Relaxed structures from a DFT study of a Ge vacancy near the interface of pseudomorphic Si0.5Ge0.5 on Si(001)

They can include metastable forms and reference structures, such as a clean host or a free molecule. Learned potentials proposed many of the starting structures, and made any amorphous part.

A periodic cell (Ge59Si180, charge -3, net moment 1 μB), relaxed in r2SCAN:
239
Lattice="12.174 0 0 0 12.174 0 0 0 33.1968" pbc="T T T"
Ge 7.912 0.582 0.712
Si 11.59 1.806 0.695
Si 3.046 3.011 0.748
Si 6.675 4.255 0.689
Ge 10.346 5.461 0.687
Ge 1.834 6.66 0.737
Si 5.47 7.953 0.709
Ge 9.12 9.151 0.722
Ge 0.63 10.3 0.721
Si 4.271 11.56 0.746
Ge 0.024 0.006 2.138
Si 3.654 1.194 2.133
Ge 7.251 2.439 2.13
Ge 10.998 3.614 2.123
Si 2.417 4.803 2.134
Ge 6.081 6.095 2.078
Si 4.897 9.748 2.121
Ge 9.79 7.303 2.157
Si 1.232 8.484 2.151
Si 8.483 10.945 2.153
Si 1.868 0.594 3.539
Si 5.449 1.768 3.541
Ge 9.13 3.02 3.548
Si 0.632 4.237 3.545
Ge 4.236 5.454 3.525
Si 11.644 7.859 3.549
Ge 3.065 9.126 3.539
Si 6.689 10.336 3.541
Ge 10.321 11.53 3.542
Ge 7.908 6.704 3.56
Si 0.035 6.04 4.92
Si 3.658 7.278 4.934
Si 7.292 8.533 4.934
Ge 10.993 9.67 4.948
Si 2.473 10.981 4.931
Si 6.085 12.147 4.928
Ge 9.727 1.188 5.021
Ge 1.228 2.405 4.97
Ge 4.868 3.594 4.97
Ge 8.509 4.844 5.003
Ge 1.861 6.622 6.349
Ge 5.483 7.866 6.334
Si 4.274 11.566 6.31
Si 7.854 0.582 6.361
Si 11.581 1.79 6.405
Si 3.046 3.021 6.395
Si 6.693 4.184 6.386
Ge 10.416 5.442 6.389
Ge 9.124 9.044 6.375
Ge 0.655 10.39 6.364
Ge 4.863 9.747 7.738
Si 0.016 0.012 7.811
Ge 3.672 1.184 7.78
Si 7.269 2.379 7.753
Si 11.018 3.592 7.777
Si 2.482 4.806 7.791
Ge 6.088 6.003 7.801
Si 9.721 7.221 7.817
Ge 1.217 8.49 7.764
Ge 8.552 10.952 7.762
Ge 9.14 2.988 9.107
Si 1.829 0.588 9.191
Si 5.5 1.819 9.193
Ge 0.67 4.18 9.224
Si 4.262 5.373 9.212
Si 7.922 6.613 9.194
Ge 11.547 7.86 9.211
Ge 3.044 9.115 9.214
Ge 6.705 10.335 9.199
Si 10.392 11.519 9.167
Ge 6.116 0.024 10.638
Ge 9.744 1.157 10.57
Si 4.853 3.568 10.622
Ge 8.485 4.773 10.618
Si 0.055 6.035 10.598
Ge 3.671 7.214 10.606
Ge 7.318 8.443 10.597
Si 10.928 9.716 10.572
Si 2.416 10.97 10.562
Si 1.336 2.356 10.661
Ge 11.613 1.781 11.983
Ge 10.378 5.461 11.967
Si 1.849 6.574 12.009
Si 5.497 7.814 11.999
Si 9.135 9.157 11.97
Ge 0.595 10.334 11.956
Ge 4.203 11.573 12.005
Si 7.959 0.613 12.052
Si 3.149 2.894 12.109
Ge 6.664 4.039 12.122
Ge 4.939 9.686 13.342
Ge 10.968 3.632 13.423
Si 2.486 4.767 13.399
Ge 6.066 6 13.442
Ge 9.694 7.322 13.371
Ge 1.245 8.449 13.356
Si 8.542 10.947 13.352
Si 12.159 12.132 13.398
Si 3.887 1.14 13.612
Si 7.227 2.186 13.643
Ge 1.854 0.573 14.72
Si 10.332 11.578 14.748
Si 9.089 3.07 14.77
Si 0.655 4.241 14.771
Si 7.878 6.739 14.798
Ge 11.544 7.948 14.802
Ge 3.106 9.029 14.794
Ge 6.624 10.714 14.771
Si 4.285 5.255 14.852
Si 5.767 1.005 15.482
Ge 7.25 8.67 16.113
Ge 9.716 1.25 16.174
Ge 1.252 2.431 16.192
Si 4.975 3.357 16.196
Si 8.492 4.9 16.154
Ge 0.014 6.06 16.181
Si 3.692 7.156 16.177
Si 10.927 9.805 16.17
Ge 2.457 10.929 16.208
Si 7.671 0.743 17.318
Si 4.381 11.811 17.318
Si 6.671 4.299 17.535
Si 10.304 5.488 17.538
Si 5.448 7.966 17.522
Si 9.101 9.212 17.524
Si 0.569 10.367 17.547
Si 11.561 1.849 17.559
Si 3.095 3.074 17.578
Si 1.851 6.708 17.563
Si 4.863 9.903 18.75
Si 8.412 11.1 18.765
Si 12.155 0.025 18.91
Si 3.636 1.223 18.899
Si 7.313 2.475 18.879
Si 10.937 3.675 18.91
Si 2.439 4.891 18.918
Si 6.082 6.145 18.881
Si 9.72 7.357 18.869
Si 1.208 8.55 18.892
Si 5.472 1.867 20.237
Si 7.906 6.738 20.246
Si 11.549 7.941 20.244
Si 3.064 9.226 20.181
Si 6.669 10.402 20.191
Si 10.265 11.62 20.19
Si 1.812 0.636 20.265
Si 9.113 3.072 20.269
Si 0.597 4.291 20.261
Si 4.267 5.524 20.258
Si 6.074 0.035 21.593
Si 9.723 1.244 21.618
Si 1.202 2.462 21.621
Si 4.867 3.686 21.613
Si 8.514 4.91 21.615
Si 12.159 6.121 21.616
Si 3.653 7.382 21.571
Si 7.287 8.58 21.58
Si 10.911 9.789 21.57
Si 2.421 10.986 21.612
Si 1.827 6.748 22.949
Si 0.576 10.379 22.949
Si 7.896 0.63 22.973
Si 11.55 1.85 22.98
Si 3.036 3.078 22.971
Si 6.689 4.293 22.978
Si 10.338 5.51 22.983
Si 5.472 7.957 22.956
Si 9.111 9.164 22.959
Si 4.253 11.597 22.967
Si 12.163 0.022 24.337
Si 3.644 1.247 24.333
Si 7.296 2.46 24.337
Si 10.944 3.677 24.342
Si 2.429 4.912 24.322
Si 6.076 6.124 24.329
Si 9.724 7.339 24.334
Si 1.194 8.555 24.323
Si 4.861 9.771 24.332
Si 8.511 10.981 24.338
Si 1.82 0.631 25.697
Si 5.471 1.847 25.7
Si 9.122 3.06 25.706
Si 0.605 4.291 25.694
Si 4.253 5.503 25.695
Si 7.903 6.718 25.701
Si 11.554 7.937 25.701
Si 3.029 9.156 25.688
Si 6.687 10.365 25.703
Si 10.339 11.583 25.704
Si 6.08 0.017 27.065
Si 9.734 1.233 27.071
Si 1.214 2.46 27.059
Si 4.864 3.672 27.062
Si 8.512 4.886 27.067
Si 12.164 6.108 27.066
Si 3.638 7.326 27.057
Si 7.295 8.538 27.069
Si 10.949 9.758 27.072
Si 2.429 10.977 27.06
Si 7.906 0.617 28.432
Si 11.567 1.84 28.428
Si 3.042 3.058 28.429
Si 6.69 4.267 28.434
Si 10.341 5.487 28.431
Si 1.82 6.711 28.431
Si 5.466 7.918 28.425
Si 9.122 9.141 28.436
Si 0.609 10.364 28.428
Si 4.256 11.575 28.428
Si 0.01 0.014 29.797
Si 3.648 1.226 29.795
Si 7.295 2.436 29.803
Si 10.956 3.658 29.799
Si 2.435 4.882 29.796
Si 6.074 6.09 29.796
Si 9.727 7.308 29.798
Si 1.216 8.539 29.797
Si 4.864 9.742 29.787
Si 8.516 10.967 29.802
Si 1.837 0.606 31.175
Si 5.466 1.826 31.171
Si 9.13 3.036 31.161
Si 0.617 4.253 31.161
Si 4.258 5.479 31.175
Si 7.897 6.695 31.163
Si 11.561 7.917 31.151
Si 3.049 9.133 31.164
Si 6.684 10.348 31.157
Si 10.357 11.573 31.154
Si 9.767 1.217 32.529
Si 1.235 2.431 32.543
Si 4.846 3.643 32.547
Si 8.486 4.851 32.514
Si 0.006 6.088 32.497
Si 3.67 7.314 32.534
Si 7.279 8.519 32.523
Si 10.957 9.743 32.508
Si 2.474 10.955 32.539
Si 6.057 12.16 32.526

A periodic cell (Ge59Si180, charge -3, net moment 1 μB), relaxed in r2SCAN:
239
Lattice="12.174 0 0 0 12.174 0 0 0 33.1968" pbc="T T T"
Ge 7.909 0.599 0.706
Si 11.588 1.821 0.689
Si 3.043 3.023 0.745
Si 6.672 4.268 0.687
Ge 10.343 5.474 0.682
Ge 1.832 6.672 0.731
Si 5.465 7.967 0.703
Ge 9.116 9.166 0.715
Ge 0.627 10.314 0.714
Si 4.267 11.575 0.741
Ge 0.024 0.025 2.128
Si 3.651 1.21 2.128
Ge 7.249 2.456 2.126
Ge 10.994 3.631 2.116
Si 2.412 4.817 2.127
Ge 6.073 6.111 2.07
Ge 9.783 7.32 2.145
Si 1.227 8.5 2.139
Si 4.893 9.765 2.112
Si 8.481 10.965 2.142
Si 1.862 0.617 3.532
Si 5.443 1.794 3.535
Ge 9.126 3.045 3.541
Si 0.624 4.261 3.537
Ge 4.226 5.477 3.517
Ge 7.898 6.732 3.544
Si 11.635 7.883 3.532
Ge 3.056 9.152 3.525
Si 6.683 10.366 3.526
Ge 10.319 11.559 3.526
Si 6.079 -0.001 4.918
Si 0.021 6.07 4.904
Si 3.644 7.307 4.917
Si 7.288 8.568 4.913
Ge 10.995 9.701 4.923
Si 2.464 11.005 4.923
Ge 9.723 1.213 5.009
Ge 1.221 2.431 4.96
Ge 4.862 3.621 4.962
Ge 8.498 4.878 4.984
Si 7.849 0.615 6.346
Ge 1.838 6.669 6.331
Ge 5.473 7.907 6.301
Ge 9.126 9.089 6.341
Si 4.263 11.599 6.296
Si 11.575 1.819 6.394
Si 3.034 3.06 6.383
Si 6.687 4.221 6.372
Ge 10.396 5.482 6.37
Ge 0.645 10.419 6.356
Si 7.265 2.415 7.734
Si 10.996 3.629 7.748
Ge 4.849 9.775 7.716
Ge 8.552 10.984 7.74
Si 0.004 0.039 7.804
Ge 3.657 1.22 7.763
Si 2.459 4.859 7.762
Ge 6.085 6.059 7.766
Si 9.721 7.281 7.785
Ge 1.204 8.529 7.769
Ge 9.134 3.015 9.098
Si 7.922 6.687 9.148
Si 1.815 0.625 9.179
Si 5.487 1.865 9.164
Ge 0.637 4.235 9.185
Si 4.244 5.456 9.157
Ge 11.527 7.904 9.216
Ge 3.038 9.166 9.212
Ge 6.7 10.358 9.159
Si 10.377 11.554 9.164
Si 4.826 3.657 10.535
Ge 8.497 4.856 10.544
Ge 6.114 0.046 10.576
Ge 9.725 1.183 10.581
Si 1.286 2.415 10.607
Si 0.036 6.068 10.594
Ge 3.665 7.268 10.605
Ge 7.311 8.492 10.587
Si 10.917 9.765 10.585
Si 2.424 11.023 10.568
Si 7.897 0.673 12.036
Ge 11.606 1.808 11.986
Si 3.101 2.989 11.993
Ge 6.659 4.158 11.983
Ge 10.358 5.478 11.966
Si 1.834 6.615 11.995
Si 5.491 7.886 12.007
Si 9.114 9.206 11.985
Ge 0.603 10.379 11.958
Ge 4.222 11.681 11.994
Ge 1.24 8.482 13.349
Ge 4.915 9.773 13.344
Si 0.074 0.014 13.415
Ge 10.864 3.617 13.438
Si 2.442 4.797 13.372
Ge 6.032 6.035 13.415
Ge 9.676 7.343 13.37
Si 8.55 11.027 13.364
Si 4.068 1.399 13.468
Si 6.955 2.289 13.465
Ge 2.033 0.67 14.679
Si 8.899 3.008 14.721
Si 0.606 4.232 14.749
Si 10.386 11.594 14.745
Si 4.256 5.261 14.836
Si 7.87 6.691 14.789
Ge 11.544 7.947 14.796
Ge 3.105 9.049 14.796
Ge 6.684 10.587 14.817
Si 5.951 0.406 16.093
Ge 9.677 1.238 16.146
Si 4.966 3.307 16.09
Si 8.465 4.848 16.142
Ge 7.279 8.582 16.149
Ge 1.255 2.435 16.177
Ge 0.006 6.049 16.172
Si 3.687 7.16 16.16
Si 10.945 9.802 16.169
Ge 2.487 10.967 16.18
Si 7.818 0.608 17.527
Si 11.548 1.831 17.53
Si 3.125 3.048 17.541
Si 6.637 4.227 17.5
Si 10.298 5.441 17.52
Si 5.455 7.89 17.541
Si 9.14 9.155 17.54
Si 0.601 10.367 17.532
Si 4.342 11.616 17.538
Si 1.857 6.68 17.553
Si 12.158 0.01 18.899
Si 3.643 1.214 18.921
Si 7.31 2.447 18.903
Si 10.946 3.646 18.902
Si 2.456 4.851 18.907
Si 6.088 6.064 18.885
Si 9.736 7.298 18.875
Si 1.22 8.526 18.882
Si 4.868 9.746 18.881
Si 8.495 10.973 18.891
Si 7.911 6.692 20.247
Si 11.566 7.903 20.242
Si 3.042 9.143 20.249
Si 1.813 0.612 20.269
Si 5.48 1.832 20.265
Si 9.127 3.043 20.273
Si 0.61 4.259 20.253
Si 4.269 5.481 20.269
Si 6.69 10.333 20.26
Si 10.329 11.569 20.254
Si 9.735 1.215 21.631
Si 1.207 2.437 21.627
Si 4.872 3.654 21.633
Si 8.525 4.876 21.625
Si 0.001 6.086 21.618
Si 3.652 7.313 21.617
Si 7.305 8.514 21.622
Si 10.95 9.735 21.607
Si 2.425 10.957 21.624
Si 6.085 12.17 21.618
Si 7.908 0.603 22.987
Si 11.56 1.827 22.992
Si 3.039 3.047 22.985
Si 6.699 4.266 22.989
Si 10.35 5.483 22.987
Si 1.826 6.699 22.98
Si 5.477 7.914 22.984
Si 9.131 9.127 22.982
Si 0.6 10.343 22.981
Si 4.257 11.567 22.981
Si 3.649 1.219 24.345
Si 7.305 2.434 24.348
Si 2.432 4.872 24.346
Si 1.213 8.521 24.346
Si 4.868 9.741 24.344
Si 8.522 10.953 24.348
Si 12.17 12.171 24.348
Si 10.954 3.655 24.352
Si 6.085 6.089 24.351
Si 9.74 7.306 24.351
Si 1.824 0.611 25.708
Si 5.477 1.827 25.708
Si 9.129 3.043 25.713
Si 0.607 4.266 25.712
Si 4.258 5.478 25.71
Si 7.913 6.696 25.714
Si 11.564 7.916 25.716
Si 3.042 9.132 25.706
Si 6.694 10.346 25.709
Si 10.346 11.565 25.714
Si 6.086 0 27.07
Si 9.739 1.218 27.077
Si 1.217 2.439 27.072
Si 4.869 3.651 27.073
Si 8.519 4.868 27.077
Si 12.172 6.09 27.079
Si 3.648 7.305 27.07
Si 7.302 8.521 27.075
Si 10.955 9.742 27.079
Si 2.435 10.959 27.068
Si 7.909 0.609 28.435
Si 11.568 1.829 28.437
Si 3.044 3.047 28.436
Si 6.694 4.257 28.44
Si 10.346 5.478 28.44
Si 1.826 6.702 28.44
Si 5.474 7.908 28.432
Si 9.126 9.133 28.441
Si 0.612 10.355 28.434
Si 4.259 11.567 28.432
Si 0.011 0.006 29.801
Si 3.65 1.219 29.798
Si 7.298 2.429 29.806
Si 10.959 3.652 29.803
Si 2.439 4.875 29.801
Si 6.079 6.082 29.8
Si 9.73 7.303 29.801
Si 1.219 8.533 29.8
Si 4.867 9.736 29.789
Si 8.518 10.962 29.803
Si 1.837 0.608 31.175
Si 5.466 1.828 31.171
Si 9.13 3.038 31.162
Si 0.619 4.256 31.162
Si 4.26 5.48 31.177
Si 7.898 6.697 31.164
Si 11.561 7.92 31.151
Si 3.049 9.136 31.163
Si 6.684 10.351 31.157
Si 10.355 11.575 31.154
Si 9.767 1.223 32.526
Si 1.236 2.437 32.54
Si 4.846 3.647 32.546
Si 8.485 4.855 32.513
Si 0.006 6.092 32.495
Si 3.669 7.319 32.53
Si 7.277 8.525 32.52
Si 10.956 9.748 32.505
Si 2.473 10.96 32.537
Si 6.056 12.166 32.523

A periodic cell (Ge59Si180, charge -2), relaxed in r2SCAN:
239
Lattice="12.174 0 0 0 12.174 0 0 0 33.1968" pbc="T T T"
Ge 7.911 0.583 0.712
Si 11.59 1.805 0.697
Si 3.046 3.012 0.748
Si 6.676 4.255 0.69
Ge 10.347 5.461 0.688
Ge 1.835 6.66 0.735
Si 5.469 7.952 0.708
Ge 9.12 9.15 0.723
Ge 0.63 10.3 0.721
Si 4.27 11.559 0.746
Ge 0.023 0.004 2.138
Si 3.654 1.194 2.132
Ge 7.252 2.44 2.131
Ge 10.997 3.614 2.123
Si 2.418 4.804 2.134
Ge 6.081 6.095 2.078
Si 1.232 8.483 2.149
Si 4.897 9.746 2.121
Ge 9.79 7.302 2.157
Si 8.483 10.946 2.152
Si 1.867 0.593 3.539
Si 5.449 1.769 3.541
Ge 9.131 3.019 3.549
Si 0.632 4.237 3.545
Ge 4.237 5.453 3.525
Si 11.643 7.858 3.549
Ge 3.065 9.124 3.537
Si 6.688 10.336 3.541
Ge 10.32 11.529 3.542
Ge 7.908 6.703 3.559
Si 0.036 6.04 4.92
Si 3.658 7.277 4.934
Si 7.291 8.532 4.934
Ge 10.992 9.669 4.948
Si 2.473 10.98 4.931
Si 6.084 12.146 4.928
Ge 9.727 1.187 5.021
Ge 1.229 2.404 4.97
Ge 4.869 3.594 4.97
Ge 8.51 4.844 5.003
Ge 1.861 6.622 6.349
Ge 5.483 7.865 6.334
Si 4.273 11.565 6.31
Si 7.854 0.582 6.36
Si 11.582 1.789 6.404
Si 3.047 3.02 6.394
Si 6.693 4.184 6.386
Ge 10.416 5.441 6.388
Ge 9.124 9.043 6.374
Ge 0.655 10.389 6.363
Ge 4.862 9.746 7.738
Si 0.017 0.011 7.81
Ge 3.672 1.183 7.78
Si 7.27 2.379 7.752
Si 11.019 3.591 7.776
Si 2.482 4.805 7.791
Ge 6.089 6.003 7.801
Si 9.722 7.22 7.815
Ge 1.217 8.49 7.763
Ge 8.552 10.951 7.761
Ge 9.141 2.987 9.107
Si 1.829 0.587 9.19
Si 5.5 1.818 9.193
Ge 0.671 4.179 9.224
Si 4.263 5.373 9.212
Si 7.923 6.612 9.193
Ge 11.547 7.859 9.21
Ge 3.044 9.114 9.215
Ge 6.705 10.333 9.198
Si 10.392 11.518 9.166
Ge 6.117 0.023 10.637
Ge 9.746 1.157 10.569
Si 4.854 3.568 10.622
Ge 8.486 4.773 10.617
Si 0.055 6.034 10.598
Ge 3.671 7.214 10.606
Ge 7.319 8.443 10.596
Si 10.928 9.716 10.571
Si 2.416 10.969 10.563
Si 1.338 2.355 10.662
Si 7.961 0.613 12.049
Ge 11.614 1.781 11.983
Ge 10.378 5.461 11.967
Si 1.849 6.574 12.009
Si 5.498 7.813 11.999
Si 9.135 9.157 11.969
Ge 0.595 10.334 11.955
Ge 4.204 11.572 12.003
Si 3.15 2.894 12.109
Ge 6.665 4.039 12.12
Ge 4.939 9.686 13.342
Ge 10.968 3.633 13.423
Si 2.486 4.767 13.399
Ge 6.066 5.999 13.442
Ge 9.694 7.322 13.371
Ge 1.245 8.449 13.356
Si 8.543 10.948 13.351
Si 12.16 12.132 13.398
Si 3.886 1.138 13.611
Si 7.229 2.187 13.64
Ge 1.854 0.573 14.722
Si 10.332 11.579 14.748
Si 9.089 3.071 14.77
Si 0.654 4.241 14.771
Si 7.877 6.741 14.798
Ge 11.544 7.948 14.801
Ge 3.106 9.029 14.794
Ge 6.624 10.716 14.768
Si 4.285 5.254 14.851
Si 5.766 1.006 15.476
Ge 7.249 8.673 16.113
Ge 9.715 1.25 16.174
Ge 1.252 2.431 16.192
Si 4.974 3.356 16.197
Si 8.491 4.902 16.154
Ge 0.014 6.061 16.181
Si 3.692 7.156 16.177
Si 10.928 9.806 16.17
Ge 2.457 10.928 16.209
Si 7.67 0.742 17.318
Si 4.381 11.81 17.32
Si 6.67 4.299 17.534
Si 10.304 5.489 17.538
Si 5.447 7.968 17.523
Si 9.101 9.213 17.524
Si 0.569 10.367 17.547
Si 11.56 1.849 17.559
Si 3.095 3.073 17.579
Si 1.851 6.708 17.563
Si 4.861 9.903 18.752
Si 8.412 11.101 18.765
Si 12.155 0.026 18.91
Si 3.636 1.223 18.9
Si 7.311 2.475 18.879
Si 10.936 3.676 18.91
Si 2.439 4.891 18.919
Si 6.081 6.145 18.881
Si 9.72 7.358 18.869
Si 1.208 8.551 18.892
Si 5.471 1.868 20.238
Si 7.906 6.739 20.246
Si 11.549 7.941 20.244
Si 3.063 9.226 20.183
Si 6.669 10.403 20.191
Si 10.265 11.62 20.191
Si 1.811 0.636 20.266
Si 9.112 3.073 20.269
Si 0.597 4.291 20.261
Si 4.266 5.525 20.259
Si 6.074 0.035 21.594
Si 9.723 1.245 21.617
Si 1.201 2.463 21.622
Si 4.867 3.687 21.613
Si 8.514 4.91 21.615
Si 12.159 6.122 21.616
Si 3.653 7.382 21.572
Si 7.287 8.58 21.58
Si 10.912 9.789 21.57
Si 2.421 10.987 21.613
Si 1.827 6.748 22.95
Si 7.896 0.631 22.973
Si 11.55 1.85 22.981
Si 3.036 3.078 22.972
Si 6.69 4.294 22.978
Si 10.338 5.51 22.983
Si 5.472 7.957 22.957
Si 9.111 9.165 22.959
Si 0.576 10.379 22.95
Si 4.253 11.598 22.968
Si 12.163 0.022 24.337
Si 3.644 1.247 24.334
Si 7.297 2.46 24.338
Si 10.944 3.678 24.342
Si 2.428 4.912 24.323
Si 6.077 6.125 24.33
Si 9.724 7.339 24.334
Si 1.194 8.556 24.324
Si 4.861 9.771 24.333
Si 8.511 10.982 24.339
Si 1.82 0.631 25.697
Si 5.472 1.847 25.7
Si 9.123 3.061 25.707
Si 0.605 4.291 25.694
Si 4.253 5.504 25.695
Si 7.904 6.719 25.701
Si 11.553 7.937 25.7
Si 3.029 9.156 25.688
Si 6.687 10.366 25.703
Si 10.339 11.583 25.704
Si 6.08 0.018 27.065
Si 9.734 1.233 27.072
Si 1.214 2.46 27.06
Si 4.864 3.673 27.062
Si 8.512 4.886 27.068
Si 12.164 6.109 27.067
Si 3.638 7.326 27.057
Si 7.295 8.538 27.069
Si 10.948 9.758 27.072
Si 2.429 10.977 27.06
Si 7.906 0.617 28.433
Si 11.568 1.84 28.43
Si 3.042 3.058 28.429
Si 6.69 4.267 28.434
Si 10.341 5.487 28.433
Si 1.82 6.711 28.431
Si 5.467 7.918 28.424
Si 9.122 9.141 28.436
Si 0.609 10.364 28.428
Si 4.256 11.576 28.428
Si 0.01 0.013 29.797
Si 3.648 1.226 29.794
Si 7.296 2.436 29.804
Si 10.956 3.658 29.8
Si 2.435 4.882 29.796
Si 6.074 6.09 29.795
Si 9.727 7.309 29.798
Si 1.215 8.539 29.796
Si 4.865 9.742 29.786
Si 8.516 10.968 29.803
Si 1.837 0.606 31.175
Si 5.465 1.826 31.171
Si 9.13 3.036 31.162
Si 0.619 4.254 31.161
Si 4.258 5.479 31.174
Si 7.897 6.694 31.162
Si 11.56 7.918 31.151
Si 3.049 9.133 31.162
Si 6.684 10.347 31.158
Si 10.357 11.572 31.154
Si 9.766 1.216 32.53
Si 1.235 2.43 32.544
Si 4.846 3.644 32.547
Si 8.486 4.851 32.514
Si 0.006 6.088 32.498
Si 3.669 7.315 32.533
Si 7.28 8.519 32.524
Si 10.957 9.742 32.51
Si 2.473 10.954 32.54
Si 6.057 12.16 32.526
